First-principles data

1. (0001) face of beta-Si₃N₄ carrying 6.0 NH₂ and 6.0 NH groups per square nanometer, etch step (*N)2(*NH)Si(OCH3) + HF(g) → (*N)2SiF(OCH3)···*NH2 (HF adding across the Si-N back bond (to *NH)), 1.50 nm² surface cell: transition-state theory on RPBE//r2SCAN+rVV10 (remark: r2SCAN+rVV10 missed its lab check on barriers) log10 of the rate constant in s⁻¹ for reaction from the adsorbed state at 25 °C -16.9, log10 of the rate constant in s⁻¹ for reaction from the adsorbed state at 250 °C -4.3, log10 of the rate constant in s⁻¹ for reaction from the adsorbed state at 600 °C 2.4
2. hydroxylated (101) face of α-cristobalite (SiO₂) bearing 4.9 Q³ silanols per nm², etch step (*O)3SiBr + HF(g) → (*O)3SiF + HBr(g) (HF replacing Br), 1.63 nm² surface cell: transition-state theory on RPBE//r2SCAN+rVV10 (remark: r2SCAN+rVV10 missed its lab check on barriers) log10 of the rate constant in s⁻¹ for reaction from the adsorbed state at 25 °C -14.2, log10 of the rate constant in s⁻¹ for reaction from the adsorbed state at 250 °C -2.8, log10 of the rate constant in s⁻¹ for reaction from the adsorbed state at 600 °C 3.3